Simulation summary

LaHf₂F₁₁ (space group Ibam, orthorhombic) was studied in DFT-r2SCAN, where its absolute value of the nuclear quadrupole coupling constant of hafnium equals 1203 MHz and its highest ν_NQR(Hf) equals 250 MHz. Within DFT-r2SCAN, Ti₂FeAs (space group P2₁/m, monoclinic) is found to have a 4p-projected electron count per As site in the occupied bands of 4.0 and an occupied As 4p band center relative to the Fermi level of -4.34 eV. CaTa₃S₆ (space group P6₃/mcm, hexagonal) was studied in DFT-r2SCAN, where its principal EFG component Vzz at the Ca site equals -2.80 ×10²¹ V/m², its EFG asymmetry parameter η at the Ca site equals 0.00, its absolute value of the nuclear quadrupole coupling constant of calcium equals 2.76 MHz, its highest ν_NQR(Ca) equals 0.591 MHz, its principal EFG component Vzz at the S site equals -2.00 ×10²¹ V/m² and its EFG asymmetry parameter η at the S site equals 0.42. Within r2SCAN+rVV10 shifted to the HSE06 gap, NH4AlCl4 (space group I41/a) is found to have a direct absorption onset at α = 1 μm⁻¹ of 6.86 eV, a calculated onset energy in excess of the band gap Eg of 0.14 eV, a direct absorption onset at α = 10 μm⁻¹ of 7.76 eV, a linear absorption coefficient (direct transitions, 589 nm) of 0.00 per μm and a maximum theoretical PV efficiency for a 0.5-micrometer-thick absorber (direct absorption only) of 0.0 %. AcBeThN₃ (space group P2₁/m, monoclinic) was studied in DFT-r2SCAN, where its nearest-neighbour Be–N distance equals 1.66 Å, its nearest-neighbour Th–N distance equals 2.40 Å and its nearest-neighbour Ac–N distance equals 2.65 Å. Within DFT-r2SCAN, TiWC (space group P2₁/c, monoclinic) is found to have an average QTAIM charge of Ti of 1.45 e, an average QTAIM charge of W of 0.33 e and an average QTAIM charge of C of -1.79 e. Within DFT-r2SCAN, K₂Ca₃F₈ (space group C2/m, monoclinic) is found to have a VB1–VB2 splitting of 0.00 eV. VS₂ (space group C2/m, monoclinic) was studied in r2SCAN+rVV10, where its principal EFG component Vzz at the V site equals -5.14 ×10²¹ V/m², its EFG asymmetry parameter η at the V site equals 0.02, its absolute value of the nuclear quadrupole coupling constant of vanadium equals 6.47 MHz and its highest ν_NQR(V) equals 1.39 MHz.